Calculated properties

| Compound | Case | Method | Remark | Result |
|---|---|---|---|---|
| amorphous HfO2 with 6.7 OH per nm² | reaction C8H11O2Si* + H* → C6H6 + C2H6O2Si* at a full inhibitor layer of trimethoxy(phenyl)silane (bound by SiPh(OMe)3 + H* → SiC8H11O2* + CH4O; 2.5 per nm²), 1.19 nm² cell | transition-state theory on rev-vdW-DF2//r²SCAN+rVV10 | r2SCAN+rVV10 missed its lab check on layers' densities and losses; one patch of a glass that a learned potential made; other bonds change too; with estimated vibrations | lg(k_forward/s⁻¹) at 250 °C -3.4 |
| clean TiN(100) surface | reaction [C6H6N]* + NiCp2 → C5H5* + [C6H6N]Ni(C5H5) (NiCp2 = bis(cyclopentadienyl)nickel) at a full inhibitor layer of aniline (bound by aniline → C6H6N* + ½ H2; 4.5 per nm²), 1.78 nm² surface unit cell, gas-phase pressure of 10 Pa | transition-state theory on rev-vdW-DF2//r²SCAN+rVV10 | not checked against measurements; a structure isn't fully relaxed; from a constrained structure, not a true saddle; its electronic state is in doubt; the final products' energy is unknown; with estimated vibrations | log10(net TOF / s⁻¹) at 150 °C, without competing reactions -50.6; log10(net TOF / s⁻¹) at 250 °C, without competing reactions -40.9; log10(net TOF / s⁻¹) at 350 °C, without competing reactions -34.3 |
| OH-terminated amorphous SiO2 (4.1 OH nm⁻²) | reaction O-H* + Ru(tmm)(CO)3 → O-Ru(CO)3(tmm·H)* (Ru(tmm)(CO)3 = tricarbonyl(trimethylenemethane)ruthenium) at a full inhibitor layer of phenol (bound by phenol + OH* → C6H5O* + H2O; 4.1 per nm²), less one molecule per cell,, 1.45 nm² supercell | ωB97M-V//r²SCAN+rVV10 | not checked against measurements; from a constrained structure, not a true saddle; one patch of a glass that a learned potential made; the slab has a lower form | apparent barrier (transition state vs. separated reactants) 0.95 eV; activation barrier from the adsorbed state 1.67 eV; E_TS(inhibited) − E_TS(uninhibited), each at its best site 0.82 eV |
| W(110) (clean surface) | tetrakis(dimethylamido)hafnium adsorbed on a full inhibitor layer of pinacolborane (bound by HBpin → BC6H12O2* + ½ H2; 2.7 per nm²), 1.48 nm² supercell | r²SCAN+rVV10 | not checked against measurements | molecular adsorption energy (negative if bound) -0.77 eV |